Relaxed structures from a DFT study of Al(CH3)2Cl adsorbed on Al-terminated γ-TiAl(110) precovered with 8.8 CH3 per nm²

They can include metastable forms and reference structures, such as a clean host or a free molecule. Learned potentials proposed many of the starting structures, and made any amorphous part.

A slab (Al48C12H36Ti36), relaxed in rev-vdW-DF2 with the first 48 atoms held:
132
Lattice="12.1905 0 0 -4.0635 11.2331 0 0 0 25" pbc="T T F"
Al 0 1.404 6
Al 4.064 1.404 6
Al 8.127 1.404 6
Al 0 4.212 6
Al 4.064 4.212 6
Al 8.127 4.212 6
Al 0 7.021 6
Al 4.064 7.021 6
Al 8.127 7.021 6
Al 0 9.829 6
Al 4.064 9.829 6
Al 8.127 9.829 6
Ti 2.032 0 7.404
Ti 6.095 0 7.404
Ti 10.159 0 7.404
Ti 2.032 2.808 7.404
Ti 6.095 2.808 7.404
Ti 10.159 2.808 7.404
Ti -2.032 5.617 7.404
Ti 2.032 5.617 7.404
Ti 6.095 5.617 7.404
Ti -2.032 8.425 7.404
Ti 2.032 8.425 7.404
Ti 6.095 8.425 7.404
Al 0 1.404 8.808
Al 4.064 1.404 8.808
Al 8.127 1.404 8.808
Al 0 4.212 8.808
Al 4.064 4.212 8.808
Al 8.127 4.212 8.808
Al 0 7.021 8.808
Al 4.064 7.021 8.808
Al 8.127 7.021 8.808
Al 0 9.829 8.808
Al 4.064 9.829 8.808
Al 8.127 9.829 8.808
Ti 2.032 0 10.212
Ti 6.095 0 10.212
Ti 10.159 0 10.212
Ti 2.032 2.808 10.212
Ti 6.095 2.808 10.212
Ti 10.159 2.808 10.212
Ti -2.032 5.617 10.212
Ti 2.032 5.617 10.212
Ti 6.095 5.617 10.212
Ti -2.032 8.425 10.212
Ti 2.032 8.425 10.212
Ti 6.095 8.425 10.212
Al 0.005 1.404 11.606
Al 4.076 1.435 11.596
Al 8.132 1.373 11.578
Al 0.001 4.213 11.591
Al 0.001 7.029 11.582
Al 4.079 7.046 11.583
Al 8.127 6.985 11.635
Al -0.002 9.84 11.609
Al 8.13 9.823 11.621
Al 8.111 4.149 11.664
Al 4.069 4.27 11.667
Al 4.043 9.823 11.722
Ti 2.024 0.033 12.932
Ti 10.166 5.503 12.938
Ti -2.046 8.415 12.933
Ti 10.233 2.719 13.03
Ti 2.005 2.929 12.952
Ti 6.187 8.414 13.047
Ti 6.162 11.191 13.014
Ti 6.02 2.806 13.14
Ti 6.146 5.614 13.059
Ti 1.935 5.714 13.118
Ti 5.94 0.017 13.184
Ti 1.867 8.457 13.187
Al 8.152 1.344 14.129
Al 4.078 7.074 14.133
Al 3.804 1.459 14.242
Al -0.275 7.011 14.246
Al -0.005 4.2 14.606
Al 8.238 4.152 14.572
Al 3.855 4.29 14.599
Al 3.988 9.831 14.573
Al 8.503 9.836 14.633
Al -0.477 9.854 14.686
Al 9.118 6.986 14.943
H 10.691 0.376 14.962
C 10.043 1.312 14.953
Al 1.08 1.449 15.005
H 10.724 2.24 14.953
H 6.595 6.077 14.998
C 5.95 7.031 14.992
H 6.631 7.942 15.01
C 5.43 1.431 15.446
C 1.387 7.159 15.4
H 1.973 8.104 15.498
H 6.031 0.51 15.6
H 6.061 2.326 15.599
H 2.026 6.294 15.649
H 9.686 1.328 16
H 5.585 7.023 16.037
H 0.66 7.218 16.244
H 4.72 1.444 16.305
C 8.142 3.726 16.557
C 4.097 4.377 16.601
C -0.171 4.492 16.598
C 4.117 9.815 16.593
C 7.907 9.871 16.567
C -0.205 9.843 16.677
H 7.754 2.716 16.773
H -0.707 5.427 16.824
H 7.264 9.017 16.817
H 7.354 10.784 16.826
H 5.161 4.42 16.883
C 8.961 6.872 16.921
H 5.125 10.078 16.947
C 1.07 1.538 16.986
H 9.151 3.788 16.995
H 3.603 5.266 17.03
H 3.873 8.823 17.013
H 0.858 9.778 16.958
H 3.405 10.529 17.041
H 3.655 3.501 17.104
H -0.73 3.681 17.089
H 7.499 4.435 17.101
H 0.82 4.548 17.077
H -0.727 8.993 17.147
H -0.611 10.757 17.139
H -3.402 9.826 17.225
H 1.624 2.436 17.301
H 9.444 5.954 17.281
H 7.93 6.877 17.302
H 1.582 0.653 17.391
H 0.074 1.585 17.449
H -2.709 7.732 17.368

A slab (Al48C12H36Ti36), relaxed in rev-vdW-DF2 with the first 48 atoms held:
132
Lattice="12.1905 0 0 -4.0635 11.2331 0 0 0 25" pbc="T T F"
Al 0 1.404 6
Al 4.064 1.404 6
Al 8.127 1.404 6
Al 0 4.212 6
Al 4.064 4.212 6
Al 8.127 4.212 6
Al 0 7.021 6
Al 4.064 7.021 6
Al 8.127 7.021 6
Al 0 9.829 6
Al 4.064 9.829 6
Al 8.127 9.829 6
Ti 2.032 0 7.404
Ti 6.095 0 7.404
Ti 10.159 0 7.404
Ti 2.032 2.808 7.404
Ti 6.095 2.808 7.404
Ti 10.159 2.808 7.404
Ti -2.032 5.617 7.404
Ti 2.032 5.617 7.404
Ti 6.095 5.617 7.404
Ti -2.032 8.425 7.404
Ti 2.032 8.425 7.404
Ti 6.095 8.425 7.404
Al 0 1.404 8.808
Al 4.064 1.404 8.808
Al 8.127 1.404 8.808
Al 0 4.212 8.808
Al 4.064 4.212 8.808
Al 8.127 4.212 8.808
Al 0 7.021 8.808
Al 4.064 7.021 8.808
Al 8.127 7.021 8.808
Al 0 9.829 8.808
Al 4.064 9.829 8.808
Al 8.127 9.829 8.808
Ti 2.032 0 10.212
Ti 6.095 0 10.212
Ti 10.159 0 10.212
Ti 2.032 2.808 10.212
Ti 6.095 2.808 10.212
Ti 10.159 2.808 10.212
Ti -2.032 5.617 10.212
Ti 2.032 5.617 10.212
Ti 6.095 5.617 10.212
Ti -2.032 8.425 10.212
Ti 2.032 8.425 10.212
Ti 6.095 8.425 10.212
Al -0.006 1.373 11.596
Al 0.025 4.217 11.596
Al 4.052 4.182 11.567
Al 4.057 6.99 11.596
Al 4.089 9.834 11.596
Al 8.116 9.799 11.567
Al 4.056 1.366 11.655
Al 8.137 1.465 11.65
Al 8.132 4.227 11.687
Al 8.12 6.983 11.655
Al 0.01 7.082 11.65
Al 0.005 9.844 11.686
Ti 10.152 0.006 12.933
Ti 2.025 5.623 12.932
Ti 6.192 0.043 13
Ti 1.981 2.703 12.963
Ti 6.028 2.822 13.02
Ti 10.265 2.854 12.997
Ti 6 5.56 13.038
Ti -1.935 5.659 13
Ti 6.044 8.32 12.963
Ti -2.098 8.439 13.019
Ti 2.137 8.471 12.997
Ti -2.127 11.177 13.038
Al 3.856 4.16 14.233
Al 7.921 9.777 14.232
Al 4.07 1.352 14.544
Al 8.134 6.968 14.543
Al -0.213 1.353 14.63
Al 8.377 1.485 14.559
Al 0.127 4.199 14.572
Al 3.853 6.971 14.628
Al 0.249 7.1 14.558
Al 4.19 9.817 14.572
H 6.518 3.28 14.949
C 5.828 4.183 14.935
H -1.607 8.896 14.948
C -2.298 9.798 14.934
H 6.479 5.133 14.954
H -1.647 10.749 14.954
Al 9.407 4.226 15.138
Al 1.278 9.838 15.137
H 5.476 4.179 15.986
H -2.65 9.794 15.985
C 7.789 1.515 16.49
C 3.881 1.715 16.529
C 0.639 4.103 16.519
C -0.337 7.125 16.49
C 7.942 7.335 16.527
C 4.7 9.727 16.518
C -0.134 0.92 16.594
C 3.931 6.542 16.593
H 7.135 0.656 16.68
H 3.361 2.669 16.716
H 1.237 3.196 16.68
H -0.986 6.263 16.68
H 7.417 8.287 16.711
H 5.297 8.82 16.683
H 7.242 2.423 16.773
H 1.27 4.969 16.765
H 3.501 5.548 16.81
H -0.889 8.03 16.775
H 5.33 10.593 16.764
H 7.567 11.157 16.809
H 0.893 0.943 16.992
H 3.289 0.933 17.031
H 4.865 1.758 17.02
H 4.958 6.562 16.99
H 7.354 6.551 17.03
H 8.926 7.384 17.017
C 9.145 4.327 17.096
C 1.019 9.937 17.095
H 8.662 1.427 17.154
H 11.462 1.65 17.167
H -0.207 4.083 17.221
H 0.538 7.041 17.153
H 3.339 7.276 17.164
H 3.853 9.708 17.22
H 8.088 4.36 17.398
H -0.038 9.966 17.4
H 9.632 5.222 17.506
H 1.504 10.834 17.505
H 9.598 3.441 17.568
H 1.475 9.052 17.565

A slab (Al48C12H36Ti36), relaxed in rev-vdW-DF2 with the first 48 atoms held:
132
Lattice="12.1905 0 0 -4.0635 11.2331 0 0 0 25" pbc="T T F"
Al 0 1.404 6
Al 4.064 1.404 6
Al 8.127 1.404 6
Al 0 4.212 6
Al 4.064 4.212 6
Al 8.127 4.212 6
Al 0 7.021 6
Al 4.064 7.021 6
Al 8.127 7.021 6
Al 0 9.829 6
Al 4.064 9.829 6
Al 8.127 9.829 6
Ti 2.032 0 7.404
Ti 6.095 0 7.404
Ti 10.159 0 7.404
Ti 2.032 2.808 7.404
Ti 6.095 2.808 7.404
Ti 10.159 2.808 7.404
Ti -2.032 5.617 7.404
Ti 2.032 5.617 7.404
Ti 6.095 5.617 7.404
Ti -2.032 8.425 7.404
Ti 2.032 8.425 7.404
Ti 6.095 8.425 7.404
Al 0 1.404 8.808
Al 4.064 1.404 8.808
Al 8.127 1.404 8.808
Al 0 4.212 8.808
Al 4.064 4.212 8.808
Al 8.127 4.212 8.808
Al 0 7.021 8.808
Al 4.064 7.021 8.808
Al 8.127 7.021 8.808
Al 0 9.829 8.808
Al 4.064 9.829 8.808
Al 8.127 9.829 8.808
Ti 2.032 0 10.212
Ti 6.095 0 10.212
Ti 10.159 0 10.212
Ti 2.032 2.808 10.212
Ti 6.095 2.808 10.212
Ti 10.159 2.808 10.212
Ti -2.032 5.617 10.212
Ti 2.032 5.617 10.212
Ti 6.095 5.617 10.212
Ti -2.032 8.425 10.212
Ti 2.032 8.425 10.212
Ti 6.095 8.425 10.212
Al 4.058 1.398 11.581
Al 4.089 4.228 11.599
Al 8.108 4.178 11.579
Al 8.122 7.015 11.581
Al -0.019 9.795 11.579
Al 8.152 9.845 11.599
Al 8.121 1.35 11.671
Al 0.012 1.478 11.652
Al 0.01 4.208 11.723
Al -0.006 6.966 11.671
Al 4.076 7.095 11.652
Al 4.073 9.825 11.723
Ti 2.05 0.023 12.92
Ti 6.113 5.639 12.921
Ti 6.054 2.731 12.998
Ti 2.192 2.847 13.031
Ti 10.081 2.8 13
Ti 2.142 5.614 13.037
Ti 10.038 5.603 13
Ti -2.073 8.348 12.998
Ti 1.954 8.417 13
Ti 6.256 8.464 13.031
Ti 1.911 11.22 13
Ti 6.205 11.23 13.037
Al 7.966 4.169 14.247
Al -0.161 9.786 14.246
Al 0.081 1.399 14.418
Al 4.145 7.015 14.418
Al 8.047 1.397 14.555
Al 4.276 4.222 14.63
Al -0.08 7.015 14.555
Al 8.34 9.839 14.63
Al 3.909 1.323 14.664
Al 7.972 6.939 14.663
H 1.427 3.327 14.835
H 1.43 5.154 14.846
H 5.491 8.944 14.835
H 5.494 10.77 14.846
C 2.116 4.234 14.862
C 6.18 9.851 14.862
Al 10.204 5.2 15.524
Al 2.076 10.816 15.524
H 2.394 4.237 15.933
H 6.458 9.853 15.933
C -0.126 2.006 16.309
C 3.943 7.62 16.311
H -0.549 3.018 16.368
H 3.526 8.634 16.374
C 4.939 4.386 16.527
C -3.189 10.007 16.528
C 8.413 1.386 16.556
C 0.29 7.008 16.555
C 3.71 1.399 16.675
H 9.276 2.05 16.712
H 5.694 3.599 16.681
H 5.446 5.352 16.658
C 7.778 7.017 16.675
H 1.153 7.673 16.708
H -2.432 9.221 16.683
H -2.686 10.974 16.659
H 11.385 1.329 16.849
H 0.84 2.014 16.837
H 4.91 7.62 16.838
H 2.902 2.109 16.915
H 3.26 6.946 16.85
H 6.971 7.727 16.917
H 8.671 0.409 16.995
H 0.55 6.033 16.996
H 3.418 0.423 17.091
H 7.567 1.801 17.127
H 7.487 6.041 17.092
H -0.556 7.424 17.127
H 4.603 1.745 17.213
H 8.672 7.363 17.21
H 4.172 4.291 17.312
H 8.233 9.909 17.312
C 10.159 4.863 17.469
C 2.025 10.478 17.469
H 9.328 4.183 17.719
H 1.189 9.805 17.717
H -1.103 4.41 17.844
H 2.949 10.018 17.846
H 5.935 0.186 18.015
H 9.999 5.803 18.015

A slab (Al48C12H36Ti36), relaxed in rev-vdW-DF2 with the first 48 atoms held:
132
Lattice="12.1905 0 0 -4.0635 11.2331 0 0 0 25" pbc="T T F"
Al 0 1.404 6
Al 4.064 1.404 6
Al 8.127 1.404 6
Al 0 4.212 6
Al 4.064 4.212 6
Al 8.127 4.212 6
Al 0 7.021 6
Al 4.064 7.021 6
Al 8.127 7.021 6
Al 0 9.829 6
Al 4.064 9.829 6
Al 8.127 9.829 6
Ti 2.032 0 7.404
Ti 6.095 0 7.404
Ti 10.159 0 7.404
Ti 2.032 2.808 7.404
Ti 6.095 2.808 7.404
Ti 10.159 2.808 7.404
Ti -2.032 5.617 7.404
Ti 2.032 5.617 7.404
Ti 6.095 5.617 7.404
Ti -2.032 8.425 7.404
Ti 2.032 8.425 7.404
Ti 6.095 8.425 7.404
Al 0 1.404 8.808
Al 4.064 1.404 8.808
Al 8.127 1.404 8.808
Al 0 4.212 8.808
Al 4.064 4.212 8.808
Al 8.127 4.212 8.808
Al 0 7.021 8.808
Al 4.064 7.021 8.808
Al 8.127 7.021 8.808
Al 0 9.829 8.808
Al 4.064 9.829 8.808
Al 8.127 9.829 8.808
Ti 2.032 0 10.212
Ti 6.095 0 10.212
Ti 10.159 0 10.212
Ti 2.032 2.808 10.212
Ti 6.095 2.808 10.212
Ti 10.159 2.808 10.212
Ti -2.032 5.617 10.212
Ti 2.032 5.617 10.212
Ti 6.095 5.617 10.212
Ti -2.032 8.425 10.212
Ti 2.032 8.425 10.212
Ti 6.095 8.425 10.212
Al 8.123 1.399 11.587
Al -0.013 4.173 11.587
Al 4.079 4.213 11.57
Al 8.146 4.251 11.628
Al -0.003 7.016 11.587
Al 4.05 9.789 11.587
Al 8.143 9.83 11.57
Al 0.019 9.867 11.628
Al -0.017 1.35 11.673
Al 4.067 1.468 11.674
Al 4.046 6.967 11.673
Al 8.13 7.085 11.674
Ti 2.096 0.039 13.047
Ti 6.113 0.081 12.954
Ti 10.098 2.717 12.956
Ti 6.211 2.892 13.049
Ti -2.013 5.698 12.954
Ti 6.16 5.656 13.047
Ti 1.97 8.333 12.956
Ti -1.916 8.508 13.049
Ti 1.891 5.514 13.1
Ti 5.955 11.13 13.1
Ti 1.917 2.775 13.155
Ti 5.979 8.391 13.155
Al 4.078 4.228 14.118
Al 8.142 9.844 14.118
Al -0.286 4.167 14.242
Al 3.777 9.784 14.242
Al -0.313 1.328 14.603
Al 4.226 1.437 14.57
Al 8.114 1.4 14.63
Al 3.752 6.944 14.605
Al -0.013 7.017 14.631
Al 8.289 7.054 14.57
Al 9.058 4.219 14.924
Al 0.931 9.835 14.924
H 6.633 3.378 14.973
C 5.939 4.3 14.968
H 6.573 5.265 14.977
H -1.494 8.996 14.972
C -2.188 9.918 14.968
H -1.555 10.883 14.977
H 1.991 3.073 15.443
C 1.378 4.003 15.39
H 6.055 8.69 15.441
C 5.442 9.62 15.389
H 1.997 4.878 15.651
H 6.061 10.495 15.651
H 5.604 4.288 16.022
H -2.523 9.905 16.021
H 0.677 3.892 16.249
H 4.74 9.509 16.248
C 7.974 1.1 16.619
C -0.075 1.246 16.605
C 4.072 1.828 16.557
C -0.153 6.716 16.621
C 3.989 6.864 16.607
C 8.136 7.445 16.557
H 7.459 0.152 16.846
H 3.691 2.838 16.784
H -0.668 5.769 16.848
H 7.753 8.454 16.784
H 0.981 1.316 16.911
C 8.899 4.236 16.903
H 5.045 6.927 16.913
C 0.771 9.854 16.903
H 11.717 0.301 17.014
H 5.068 1.742 17.021
H 3.584 5.922 17.018
H 9.132 7.359 17.021
H 3.405 1.115 17.065
H 8.969 1.062 17.093
H 7.401 1.897 17.116
H -0.627 2.059 17.108
H 0.843 6.679 17.093
H 7.47 6.73 17.065
H -0.724 7.515 17.118
H 3.443 7.681 17.108
H 9.412 3.349 17.305
H 7.869 4.228 17.29
H 9.397 5.131 17.302
H 1.283 8.966 17.306
H -0.259 9.846 17.289
H 1.27 10.748 17.302

A slab (Al49C14ClH42Ti36), relaxed in rev-vdW-DF2 with the first 48 atoms held:
142
Lattice="12.1905 0 0 -4.0635 11.2331 0 0 0 30" pbc="T T F"
Al 0 1.404 6
Al 4.064 1.404 6
Al 8.127 1.404 6
Al 0 4.212 6
Al 4.064 4.212 6
Al 8.127 4.212 6
Al 0 7.021 6
Al 4.064 7.021 6
Al 8.127 7.021 6
Al 0 9.829 6
Al 4.064 9.829 6
Al 8.127 9.829 6
Ti 2.032 0 7.404
Ti 6.095 0 7.404
Ti 10.159 0 7.404
Ti 2.032 2.808 7.404
Ti 6.095 2.808 7.404
Ti 10.159 2.808 7.404
Ti -2.032 5.617 7.404
Ti 2.032 5.617 7.404
Ti 6.095 5.617 7.404
Ti -2.032 8.425 7.404
Ti 2.032 8.425 7.404
Ti 6.095 8.425 7.404
Al 0 1.404 8.808
Al 4.064 1.404 8.808
Al 8.127 1.404 8.808
Al 0 4.212 8.808
Al 4.064 4.212 8.808
Al 8.127 4.212 8.808
Al 0 7.021 8.808
Al 4.064 7.021 8.808
Al 8.127 7.021 8.808
Al 0 9.829 8.808
Al 4.064 9.829 8.808
Al 8.127 9.829 8.808
Ti 2.032 0 10.212
Ti 6.095 0 10.212
Ti 10.159 0 10.212
Ti 2.032 2.808 10.212
Ti 6.095 2.808 10.212
Ti 10.159 2.808 10.212
Ti -2.032 5.617 10.212
Ti 2.032 5.617 10.212
Ti 6.095 5.617 10.212
Ti -2.032 8.425 10.212
Ti 2.032 8.425 10.212
Ti 6.095 8.425 10.212
Al -0.03 1.414 11.559
Al 8.154 1.4 11.636
Al -0.024 4.243 11.639
Al 8.134 4.212 11.617
Al 4.093 6.999 11.618
Al 8.114 7.032 11.604
Al 4.083 9.816 11.602
Al 8.086 9.826 11.616
Al 4.088 1.393 11.678
Al 4.091 4.212 11.669
Al -0.017 7.041 11.684
Al 0.008 9.804 11.689
Ti 2.009 2.81 12.912
Ti -2.066 11.199 12.932
Ti 10.176 0.031 13.048
Ti 6.191 2.815 13.022
Ti 10.15 2.821 13.032
Ti 2.026 5.618 13.018
Ti 10.102 5.627 13.014
Ti -2.127 8.429 13.013
Ti 2.091 8.405 13.003
Ti 2.113 11.212 12.992
Ti 6.172 5.6 13.061
Ti 6.107 8.431 13.147
Al 0.185 1.435 14.213
Al 4.126 9.798 14.308
Al 4.053 6.956 14.378
Al 8.041 7.075 14.356
Al 3.816 1.408 14.492
Al 0.027 4.201 14.531
Al 8.099 9.891 14.566
Al 8.229 4.25 14.682
Al 7.499 1.397 14.845
H 5.349 3.291 14.784
C 6.065 4.18 14.837
H 5.384 5.12 14.788
H -1.333 7.855 14.826
H 1.348 8.917 14.81
C 10.447 1.427 14.935
H -1.516 6.035 14.883
C -2.108 7.022 14.889
C 2.077 9.809 14.869
H 1.428 10.743 14.855
H 9.782 0.495 14.987
H 9.796 2.375 14.957
Al 2.798 4.096 15.104
Al 1.35 6.626 15.232
Al -1.397 10.219 15.205
H 6.282 4.194 15.919
H 2.356 9.765 15.939
H 10.802 1.445 15.982
H -2.375 7.058 15.961
Al 6.027 8.379 16.18
C 4.324 1.242 16.453
C -0.2 4.039 16.553
C 8.686 4.348 16.65
C 8.228 10.489 16.555
H 0.741 0.15 16.683
H 4.911 0.348 16.698
Cl 4.311 6.815 16.706
C 7.594 1.405 16.836
H 4.924 2.108 16.758
H -0.8 3.151 16.804
H 9.314 3.5 16.95
H 9.258 5.253 16.892
H 7.23 10.801 16.894
H -0.738 4.901 16.972
H 3.432 1.231 17.094
H 0.742 3.949 17.105
C 3.142 4.001 17.068
C 0.988 7.07 17.121
C -0.999 9.69 17.066
H 5.275 10.825 17.088
H 7.009 2.263 17.201
H 8.431 7.626 17.249
H 7.132 0.5 17.253
H 8.598 1.496 17.269
H 4.213 3.985 17.312
H 7.808 4.338 17.315
H 7.2 6.345 17.347
H -0.083 7.172 17.339
H -1.509 8.757 17.348
H 0.071 9.562 17.264
H 3.967 9.641 17.255
H 8.583 9.744 17.276
C 5.062 9.766 17.258
C 7.354 7.431 17.352
H 1.496 7.992 17.441
H 2.688 3.088 17.477
H 2.709 4.859 17.593
H 1.369 6.253 17.75
H -1.364 10.479 17.739
H 5.376 9.541 18.295
H 7.078 7.786 18.363

A slab (Al49C14ClH42Ti36), relaxed in rev-vdW-DF2 with the first 48 atoms held:
142
Lattice="12.1905 0 0 -4.0635 11.2331 0 0 0 30" pbc="T T F"
Al 0 1.404 6
Al 4.064 1.404 6
Al 8.127 1.404 6
Al 0 4.212 6
Al 4.064 4.212 6
Al 8.127 4.212 6
Al 0 7.021 6
Al 4.064 7.021 6
Al 8.127 7.021 6
Al 0 9.829 6
Al 4.064 9.829 6
Al 8.127 9.829 6
Ti 2.032 0 7.404
Ti 6.095 0 7.404
Ti 10.159 0 7.404
Ti 2.032 2.808 7.404
Ti 6.095 2.808 7.404
Ti 10.159 2.808 7.404
Ti -2.032 5.617 7.404
Ti 2.032 5.617 7.404
Ti 6.095 5.617 7.404
Ti -2.032 8.425 7.404
Ti 2.032 8.425 7.404
Ti 6.095 8.425 7.404
Al 0 1.404 8.808
Al 4.064 1.404 8.808
Al 8.127 1.404 8.808
Al 0 4.212 8.808
Al 4.064 4.212 8.808
Al 8.127 4.212 8.808
Al 0 7.021 8.808
Al 4.064 7.021 8.808
Al 8.127 7.021 8.808
Al 0 9.829 8.808
Al 4.064 9.829 8.808
Al 8.127 9.829 8.808
Ti 2.032 0 10.212
Ti 6.095 0 10.212
Ti 10.159 0 10.212
Ti 2.032 2.808 10.212
Ti 6.095 2.808 10.212
Ti 10.159 2.808 10.212
Ti -2.032 5.617 10.212
Ti 2.032 5.617 10.212
Ti 6.095 5.617 10.212
Ti -2.032 8.425 10.212
Ti 2.032 8.425 10.212
Ti 6.095 8.425 10.212
Al -0.008 1.403 11.549
Al 8.15 1.413 11.625
Al -0.013 4.21 11.641
Al 8.136 4.236 11.622
Al -0.022 7.005 11.648
Al 4.085 6.991 11.614
Al 8.116 7.035 11.608
Al -0.014 9.816 11.644
Al 4.084 9.817 11.579
Al 8.105 9.835 11.643
Al 4.073 1.433 11.685
Al 4.086 4.202 11.68
Ti 2.044 8.406 12.892
Ti 2.075 11.216 12.941
Ti 2.035 2.795 13.033
Ti 10.12 2.834 13.041
Ti 6.204 2.859 13.036
Ti 2.026 5.585 13.014
Ti 10.13 5.634 13.05
Ti -2.068 8.427 12.988
Ti -2.03 11.22 13.021
Ti 6.053 11.225 13.043
Ti 6.152 5.613 13.076
Ti 6.054 8.444 13.104
Al -0.008 1.406 14.107
Al 8.008 7.084 14.336
Al 3.955 9.797 14.259
Al 3.951 7.028 14.385
Al 0.202 9.751 14.474
Al 8.145 9.831 14.518
Al -0.007 4.228 14.558
Al 4.648 1.228 14.697
Al 8.248 4.258 14.7
H 5.341 3.386 14.761
H 2.428 0.34 14.948
C 1.825 1.319 14.929
Al 7.496 1.255 14.862
C 10.357 1.36 14.946
H 2.506 2.266 14.916
C 6.101 4.242 14.866
H 5.458 5.204 14.876
H -1.514 6.163 14.907
C -2.177 7.113 14.896
H -1.497 8.03 14.863
H 9.706 0.42 14.986
H 9.714 2.306 14.978
Al 1.119 6.977 15.054
Al 2.779 4.531 15.207
H 6.321 4.173 15.945
H 1.512 1.359 15.989
H 10.729 1.351 15.986
H -2.452 7.139 15.967
Al 6.067 8.497 16.163
C -0.075 3.774 16.544
C -0.207 9.737 16.458
C 8.466 10.188 16.504
C 8.795 4.332 16.641
H -2.633 10.191 16.618
C 4.544 1.487 16.665
Cl 4.026 7.255 16.703
C 7.685 1.404 16.84
H -0.601 2.831 16.751
H 9.389 5.235 16.842
H -0.795 8.869 16.773
H -0.757 10.63 16.771
H 8.092 11.173 16.827
H 9.435 3.479 16.897
H 4.999 2.428 16.99
H 0.905 3.691 17.031
H 6.83 6.119 17.024
C 0.71 6.884 17.002
H 0.74 9.726 17.02
H 5.128 0.672 17.109
H 3.537 1.433 17.096
C 3.254 4.274 17.118
H -0.63 4.555 17.08
H 8.712 1.457 17.216
H 7.152 2.292 17.204
H -0.368 6.894 17.218
C 7.122 7.157 17.224
H 8.09 9.469 17.245
H 7.212 0.527 17.303
H 4.335 4.374 17.289
H 8.22 7.204 17.257
H 4.335 10.108 17.267
H 5.916 10.921 17.293
H 7.962 4.334 17.359
H 1.111 5.957 17.422
C 5.418 9.947 17.351
H 2.931 3.311 17.529
H 1.173 7.724 17.535
H 2.775 5.07 17.703
H 6.784 7.381 18.254
H 5.592 9.555 18.37

A slab (Al49C14ClH42Ti36), relaxed in rev-vdW-DF2 with the first 48 atoms held:
142
Lattice="12.1905 0 0 -4.0635 11.2331 0 0 0 30" pbc="T T F"
Al 0 1.404 6
Al 4.064 1.404 6
Al 8.127 1.404 6
Al 0 4.212 6
Al 4.064 4.212 6
Al 8.127 4.212 6
Al 0 7.021 6
Al 4.064 7.021 6
Al 8.127 7.021 6
Al 0 9.829 6
Al 4.064 9.829 6
Al 8.127 9.829 6
Ti 2.032 0 7.404
Ti 6.095 0 7.404
Ti 10.159 0 7.404
Ti 2.032 2.808 7.404
Ti 6.095 2.808 7.404
Ti 10.159 2.808 7.404
Ti -2.032 5.617 7.404
Ti 2.032 5.617 7.404
Ti 6.095 5.617 7.404
Ti -2.032 8.425 7.404
Ti 2.032 8.425 7.404
Ti 6.095 8.425 7.404
Al 0 1.404 8.808
Al 4.064 1.404 8.808
Al 8.127 1.404 8.808
Al 0 4.212 8.808
Al 4.064 4.212 8.808
Al 8.127 4.212 8.808
Al 0 7.021 8.808
Al 4.064 7.021 8.808
Al 8.127 7.021 8.808
Al 0 9.829 8.808
Al 4.064 9.829 8.808
Al 8.127 9.829 8.808
Ti 2.032 0 10.212
Ti 6.095 0 10.212
Ti 10.159 0 10.212
Ti 2.032 2.808 10.212
Ti 6.095 2.808 10.212
Ti 10.159 2.808 10.212
Ti -2.032 5.617 10.212
Ti 2.032 5.617 10.212
Ti 6.095 5.617 10.212
Ti -2.032 8.425 10.212
Ti 2.032 8.425 10.212
Ti 6.095 8.425 10.212
Al -0.013 1.399 11.594
Al -0.011 4.236 11.562
Al 8.143 4.207 11.647
Al 4.087 7.017 11.623
Al 8.109 7.022 11.609
Al 4.081 9.832 11.605
Al 8.094 9.812 11.608
Al 4.074 1.391 11.695
Al 8.162 1.398 11.668
Al 4.087 4.21 11.675
Al -0.02 7.045 11.657
Al -0.008 9.824 11.687
Ti 1.994 2.791 12.888
Ti 6.178 2.829 13.038
Ti 2.02 5.641 12.965
Ti 10.148 5.63 13.02
Ti -2.103 8.423 12.979
Ti 2.042 8.43 12.993
Ti -2.103 11.196 12.981
Ti 2.075 11.224 13.002
Ti 10.253 0.029 13.091
Ti 10.222 2.795 13.056
Ti 6.133 5.603 13.096
Ti 6.085 8.431 13.184
Al 0.056 4.222 14.193
Al 8.037 7.061 14.314
Al 4.09 9.825 14.26
Al 3.972 6.973 14.398
Al 8.111 9.837 14.515
Al 3.692 1.41 14.562
Al 0.306 1.501 14.731
Al 8.236 4.256 14.662
H 9.563 2.332 14.848
H 5.374 3.301 14.841
H -1.368 7.91 14.834
H 1.379 8.878 14.83
H 9.645 0.464 14.934
Al 7.401 1.383 14.915
C 10.278 1.423 14.866
C 6.096 4.18 14.891
H 5.431 5.139 14.88
H -1.531 6.091 14.919
C -2.133 7.07 14.876
C 2.073 9.808 14.874
H 1.381 10.703 14.889
Al 2.817 4.128 15.041
Al 1.154 6.577 15.169
Al -1.659 10.21 15.394
H 10.566 1.493 15.926
H -2.449 7.13 15.934
H 2.394 9.747 15.932
H 6.35 4.17 15.967
Al 5.899 8.345 16.181
C 4.321 1.323 16.486
C 8.926 4.293 16.57
C -3.576 9.915 16.599
H 4.944 0.446 16.697
C 0.461 1.875 16.728
H 9.548 5.185 16.737
Cl 3.794 7.26 16.739
H 4.902 2.212 16.758
H 9.582 3.43 16.758
H 7.586 10.239 16.822
C 7.57 1.411 16.899
H 0.208 2.931 16.938
H 0.392 9.401 16.897
C 3.171 4.177 17.003
C 0.487 6.527 17.039
C -0.68 9.597 17.011
H 1.484 1.721 17.1
H -0.595 6.697 17.109
H 8.025 6.912 17.129
H 8.764 8.953 17.107
H 5.771 10.908 17.087
H 3.469 1.28 17.179
H 4.244 4.301 17.22
H 6.502 6.018 17.182
H -2.998 10.667 17.165
H 7.088 0.526 17.34
H 8.595 1.458 17.286
H 7.033 2.291 17.285
C 6.939 7.023 17.27
C 5.38 9.91 17.324
H -0.205 1.265 17.361
H 8.15 4.292 17.351
H 0.676 5.512 17.421
H -1.148 8.687 17.412
H 4.287 10.006 17.391
H 2.836 3.252 17.483
H 2.658 5.014 17.487
H 0.987 7.239 17.71
H -0.79 10.372 17.786
H 6.801 7.341 18.32
H 5.726 9.662 18.345
